CH3CCH(a) → CH3CC(a) + H(a) on the Rh(111) facet / optB88-vdW//rev-vdW-DF2 (remark: not checked against measurements) / ΔE of reaction with adsorbates at infinite separation: 0.40 eV
gas-phase reaction CH2CHI → CH2CH + I / r²SCAN-D4//PBE0-D3(BJ) / ΔH_r(T = 298 K): 252.3 kJ/mol
Mo(CH2CHCH2)3(CH2CHCH) adsorbed on the Mo(110) surface / r²SCAN+rVV10//rev-vdW-DF2 (remark: the same calculation in rev-vdW-DF2 missed its lab check) / reaction energy of formation from solid molybdenum, gaseous CH4 and gaseous H2: 8.04 eV
Ru [P6_3/mmc], In(Ru) / RPBE + defect scattering theory / Δρ_0,avg/c in the dilute limit: 7.41 μΩ cm per at.%
antipolar Pbca HfO2 co-doped with 6.25% La and 6.25% Al on the cation sublattice and charge-compensated by 3.12% vacancies on the O sublattice, zero pressure, one Hf28La2Al2O62 SQS / DFT (LDA) (remark: not checked against measurements) / shortest pseudocubic lattice parameter: 4.988 Å / intermediate pseudocubic lattice parameter: 5.047 Å / length of the longest pseudocubic cell edge: 5.137 Å
lone magnesium adatom on suspended monolayer 1H-TaS2 with a tantalum monovacancy / rev-vdW-DF2 (remark: the same calculation in r2SCAN+rVV10 missed its lab check) / E_ads at the most favorable site, referenced to the isolated atom, positive for binding: 4.80 eV / most favorable site energy measured from bulk magnesium: -3.43 eV / relative energy of the deepest site (zero: adatom on pristine sheet): -2.30 eV
amorphous In-Ga-Zn-O (In:Ga:Zn = 3:1:2), O atom (bonded to 3 In and 1 Zn; 2.86 Å from the defect) at interstitial H (charge -1; as H on metal; nearest metals In at 1.8 Å, Ga at 2.2 Å, Zn at 2.3 Å, In at 3.1 Å and In at 3.3 Å) / DFT-r2SCAN (remark: such values missed their lab check; a learned potential made the glass; usually not the lowest form at this charge) / C_Q(¹⁷O): 2.32 MHz / EFG asymmetry parameter η: 0.05
wurtzite GaN with La on 16.7% of the cation sites, (0001) film at 0% biaxial strain, one quasi-random Ga40La8N48 cell, lowest unconstrained path found for polarization reversal in 48 formula units / DFT (LDA) (remark: not checked against measurements) / polarization switching barrier: 71.2 meV per formula unit
bixbyite In2O3 [Ia-3], Re(In), lowest-energy configuration for each charge state / DD-r²SCAN (remark: the supercell may bias an open shell's anisotropy; not checked against measurements) / elastic dipole P at charge +1, Fermi level at the valence band maximum, with P_ij = P δ_ij (positive for expansion of the host): -4.4 eV
amorphous In-Ga-O with In:Ga = 1:1, O atom (bonded to 3 In; 3.05 Å from the defect) at an O vacancy holding two H (charge +2; as one H on metal and a hydroxyl; the missing O was bonded to 1 In and 2 Ga; nearest metals Ga at 1.8 Å, Ga at 1.9 Å, In at 2.4 Å, Ga at 3.4 Å and In at 3.8 Å) / HSE06 on r²SCAN geometries (remark: such values missed their lab check; a learned potential made the glass; the sign means little, as η is near 1) / C_Q(¹⁷O): 3.91 MHz
Ge-I, Zr(Ge), neutral, Zr relaxed off-center, defect concentration 1 × 10²⁰ cm⁻³, 300 K, RTA / r²SCAN + T-matrix and Boltzmann transport (remark: this method missed its lab check) / vibrational frequency below which modes carry 50% of the phonon heat flux: 0.93 THz / MFP below which phonons contribute 50% of the lattice thermal conductivity: 840 nm
NO adsorbed on bare α-quartz SiO2(0001) with siloxane-bridge termination, undissociated, 0.70 molecules/nm² / rev-vdW-DF2//r²SCAN+rVV10 (remark: not checked against measurements) / adsorbate binding energy E_b (more negative = stronger binding): -0.12 eV
gaseous Zr(CH2tBu)Cl3, name: trichloro(neopentyl)zirconium / ωB97X-D3(BJ) / zero point energy (ZPE): 4.156 eV
tetragonal BaTiO3, La(Ba), using elemental reference phases for the atomic chemical potentials / rev-vdW-DF2 with HSE06 band edges (remark: the perfect host is probably unstable at 0 K; not checked against measurements) / defect formation energy E^f for a mid-gap Fermi level: -2.29 eV / preferred defect charge q with the electron chemical potential at mid-gap: 1 e
N_O defect in a-In-Ga-Zn-O with a cation ratio of In:Ga:Zn = 4:1:1, O site, first coordination shell in the undefected structure: 3 In at 2.07, 2.10, 2.23 Å / DFT-r2SCAN (remark: a learned potential made the glass; not checked against measurements, and a related check on crystals missed; one site in one model) / energy change on filling the oxygen vacancy from ½N2 (charge 0 before and -1 after, Fermi level at the conduction band edge, negative if favourable): 1.34 eV / energy change on filling the oxygen vacancy from ½N2 (charge +2 before and -1 after, Fermi level at the conduction band edge, negative if favourable): 2.24 eV
reaction Co(CH2CHCH2)(CO)3(g) + 6 SiH2Cl2(g) → CoSi2(s) + 4 SiHCl3(g) + CH3CHCH2(g) + 3 CO(g) + 7/2 H2(g) / ωB97M-V with measured sublimation enthalpies and rev-vdW-DF2's formation energy of the solid (remark: this method missed its lab check) / reaction enthalpy at 298 K: -2.32 eV
gas-phase abstraction Ru(cymene)(tmm) + OH → Ru(cyclo[C(CH(CH2)(CH3))CHCHC(CH3)CHCH])(tmm) + H2O, cymene: p-cymene, tmm: trimethylenemethane / r²SCAN-D4//ωB97X-D3(BJ) (remark: the same calculation in ωB97M-V missed its lab check on transition metals' reaction enthalpies) / ΔH_r(T = 298 K): -76.2 kJ/mol
amorphous In-Ga-Zn-O (In:Ga:Zn = 1:1:2), Zn atom (neighbours O at 1.95, 1.98, 2.04 and 2.10 Å; nearest metal Zn at 2.85 Å; 3.1 Å from the defect) at an O vacancy holding one H (charge 0; as H on metal; the missing O was bonded to 1 In and 2 Zn; nearest metals In at 1.6 Å, Zn at 2.2 Å, Zn at 2.4 Å, Zn at 3.1 Å and Ga at 3.4 Å) / HSE06 on r²SCAN geometries (remark: a learned potential made the glass; it may ionize in a larger cell; this form is never the stable one in HSE06) / atomic s spin population ρ_s in the PAW sphere: 0.001 electrons / p-electron spin moment of the atom within its PAW sphere: 0.000 electrons / n_d↑ − n_d↓ in the atom's PAW sphere: 0.000 electrons
fluorine adatom on a clean platinum (111) surface, θ = 0.94 nm⁻² / vdW-DF2 (remark: the same calculation in r2SCAN+rVV10 missed its lab check) / adsorbate binding energy E_b (more negative = stronger binding): -2.94 eV / adsorption energy relative to ½ F2: -2.03 eV
Ag_Co in CoSi(100) (Co/Si-terminated, site depth 4.3 Å) / r²SCAN+rVV10 on rescaled rev-vdW-DF2 geometries (remark: the same calculation in rev-vdW-DF2 missed its lab check on pure metals; the slab may have a lower magnetic state; the clean slab may be magnetic) / E_f(Ag_Co) vs. solid Ag and FM bulk Co: 3.02 eV
an O vacancy near the interface of amorphous Al2O3 on amorphous InGaZn4O7, 0.1 Å into the amorphous Al2O3 from interface 1 / HISS (remark: one site in one model; shallow levels aren't counted; a nearby site is lower; a lower state of another sort isn't counted; a lower structure may be missing) / stable charge state q at E_F = E_V (amorphous InGaZn4O7): 2 e / q(E_F = E_CBM), a-InGaZn4O7: 0.00 e
two-dimensional NbOCl2 monolayer with the NbOI2-type lattice, ε_biaxial = +2%, optimised from a polar initial guess / PBEsol with spin-orbit coupling (remark: not checked against measurements) / valence band maximum relative to the vacuum above (at X): -5.888 eV / Y-point conduction-band minimum (CBM) measured from the upper-surface vacuum level: -4.970 eV
amorphous TiO2 with 4.1 OH/nm², reaction [C5H7O2]* + MoCl5 → Cl* + [C5H7O2]MoCl4* at a full inhibitor layer of acetylacetone (enol) (bound by Hacac + OH* → C5H7O2* + H2O; 2.0 per nm²), surface cell area 1.46 nm² / optB88-vdW//r²SCAN+rVV10 (remark: not checked against measurements; from a constrained structure, not a true saddle; one patch of a glass that a learned potential made; the constraint may raise the top) / E_TS − E(separated reactants): -0.71 eV / E_a from the adsorbed state: 0.38 eV
Si substituting for Ni at the Σ5 (210)[001] symmetric tilt grain boundary in CsCl-type NiAl, substituting on the most compressed Ni site, one solute atom per 0.73 nm² / DFT-r2SCAN (remark: not checked against measurements) / segregation energy from substitutional solution in the NiAl bulk (negative when the solute is bound): -1.30 eV